DFT results

Task: estimate the r2SCAN result for Am2O2At [C2/m].
Answer: net spin moment (with spin-orbit coupling) 12.70 μB per formula unit

Q: What does r²SCAN+rVV10 give for RbK2Np3S8 [Cm]?
A: The net spin moment (with spin-orbit coupling) is 7.64 μB per formula unit.

Q: What does r2SCAN give for Zr12Co5Bi [Immm]?
A: The net spin moment (with spin-orbit coupling) is 3.92 μB per formula unit.

Task: estimate the r2SCAN result for Ba7Pt3 [P63mc].
Answer: net spin moment (with spin-orbit coupling) 0.34 μB per formula unit